formula	space group	system	theory	remark	result	expt.
SnSSe	P21/m	-	DFT (LDA)	-	computed minimum direct energy gap 0.666 eV	-
T′-Nd2CuO4	I4/mmm	(100) surface, 3.9 Å film	DFT-PBE	-	surface energy σ 0.89 J/m2	-
stishovite (SiO$_2$)	P4$_2$/mnm	(100) slab, 4.2 Å thin film	DFT-PBEsol	-	conduction band minimum below the vacuum level 4.17 eV	SiO2 (amorphous): electron affinity = 0.9 eV (300 K, approximate)
ordered Sn$_{0.125}$Ge$_{0.4375}$Si$_{0.4375}$	C2	-	DFT-PBEsol	-	computed max. energy gap near E$_F$ 0.343 eV; computed E$_{LUMO}$ − E$_{HOMO}$ 0.343 eV	-
Sc2Ge4TaNbO16	C2	-	SevenNet-l3i5+D3(BJ) (machine-learned potential)	-	incompressibility 211 GPa	-
YLuTa$_2$O$_8$	P2	-	B3LYP	-	computed max. energy gap near E$_F$ 5.995 eV; computed E$_{LUMO}$ − E$_{HOMO}$ 5.995 eV	-
Sc3Au3Ga8	C2/m	neutral Au vacancy (10-fold site), 28-atom cell	DFT-PBE	-	density of states within about 0.4 eV of the Fermi energy 0.408 states/eV per atom	-
Cd$_3$Se$_2$S	Cmc2$_1$	(010) slab, 11.0 Å thin film	HSE06@PBE	-	conduction band minimum below the vacuum level 4.31 eV	-
ordered Sn$_{0.5}$Si$_{0.5}$O$_2$	F222	-	DFT-PBEsol	doubtful: it includes the strain energy of another functional's geometry	E$_{form}$ -2.02 eV atom⁻¹	-
rock-salt TiC	Fm$\bar{3}$m	(001) slab, 8.6 Å thin film	DFT-r2SCAN	-	surface energy σ 1.82 J/m2	TiC (Fm-3m): mean surface energy = 1.19 J/m² (face)
GeSb2Te4	R-3m	neutral Te vacancy (next to 3 Sb and 3 Te), 28-atom cell, from the pure elements	DFT-PBEsol	-	E$_f$ 0.69 eV	-
InScS$_3$	P6$_3$/mmc	neutral vacant sulfur site (4-fold site), 30-atom cell, chemical potentials of the pure elements	SevenNet-0 (machine-learned potential)	-	E$_f$ 0.83 eV	-
scrutinyite-type SnO$_2$	-	(010) slab, 5.8 Å thin film	PET-MAD-S 1.6 (machine-learned potential)	-	surface energy σ 1.57 J/m2	-
α-Mg$_3$Bi$_2$	-	(11$\bar{2}$0) slab, 4.7 Å thin film	DFT-PBE	-	conduction band minimum below the vacuum level 3.50 eV	-
Si$_2$GeO$_6$	C2	-	GW (G0W0@PBE)	-	computed band-gap energy 7.64 eV	-
ordered Ge$_{0.7}$Si$_{0.3}$	Cm	gallium-on-silicon substitution (site 2 of 3), 1 out of 9	DFT-PBE	-	lattice parameter a 6.972 Å; unit cell dimension b 4.029 Å; unit-cell edge length c 16.49 Å; avg. dopant–NN distance (4 neighbors) 2.464 Å; relative variation of the volume per atom 0.594 %	-
Ga$_2$Al$_3$AsSb$_4$	Cm	neutral vacant aluminum site (site 1 of 3), calculated in a cell of 30 atoms	DFT-PBEsol	doubtful: the moment doesn't fit the electron count, so bands are partly filled on this k-mesh	cell spin magnetic moment 0.552 μB; largest atomic spin magnetic moment 0.045 μB	-
MoP2	Cmc21	(010) surface, 5.6 Å film	DFT-PBEsol	-	average nearest-neighbor distance 2.283 Å; slab thickness between the outermost nuclei 4.547 Å; minimum interatomic distance 2.201 Å	-
Mo4TeSeS6	-	two-dimensional structure	RPBE	doubtful: it includes the strain energy of another functional's geometry	E$_{form}$ -0.71 eV atom⁻¹	-
B2 HfCo	-	-	DFT-r2SCAN	not the ground state	mean carrier speed at the Fermi energy 5.807 10⁵ m/s	-
Pt$_3$Zn	-	film with its surfaces parallel to the (111) planes, approx. thickness 9 Å, Ga instead of the outermost Zn	revPBE	-	WF 4.93 eV	-
Ta2C	Pbcn	-	RPBE	-	density of states within about 0.4 eV of the Fermi energy 0.355 states/eV per atom	-
cubic VC	-	(001) slab, 6.2 Å thin film	DFT-r2SCAN	doubtful: it includes the strain energy of another functional's geometry	surface energy σ 1.33 J/m2	VC (Fm-3m): mean surface energy = 1.35 J/m²
Al$_5$In$_3$Ga$_4$Te$_2$Se$_{10}$	-	nanosheet	PBE+D4	doubtful: it includes the strain energy of another functional's geometry	E$_{form}$ -0.44 eV atom⁻¹	-
TiCoPd3Si10	Cm	neutral Si vacancy (site 5 of 10), 45-atom cell	DFT-PBE	-	density of states within about 0.4 eV of the Fermi energy 0.422 states/eV per atom	-
ordered InP$_{0.6}$Sb$_{0.4}$	Imm2	(100) slab, 6.5 Å thin film	PBEsol+D3(BJ)	-	conduction band minimum below the vacuum level 4.37 eV	-
ScInN2	P-1	neutral Sc vacancy (site 1 of 2), 24-atom cell, from the pure elements	PET-OMat-S (machine-learned potential)	-	E$_f$ 8.47 eV	-
fluorite-type CoSi2	Fm-3m	Mn substituting for Co, 1 in 8	PET-OMat-S (machine-learned potential)	-	substitutional energy 1.29 eV	-
MgAu$_2$Al	P6$_3$/mmc	(10$\bar{1}$0) slab, 11.5 Å thin film	DFT-PBE	-	WF 4.16 eV	-
PdNiGeSi	Pmn2$_1$	(100) slab, 5.1 Å thin film	DFT-PBEsol	-	WF 4.51 eV	-
zinc-blende CdO	-	(110) slab, 10.8 Å thin film	RPBE	doubtful: it includes the strain energy of another functional's geometry	surface energy σ 0.60 J/m2	CdO (Fm-3m): mean surface energy = 0.5 J/m² (rough surface enthalpy from heat of dissolution of powder, heat of solution calorimetry)
GeZrO$_4$	Cmmm	(100) slab, 6.5 Å thin film	DFT-r2SCAN	-	computed minimum direct energy gap 2.251 eV	-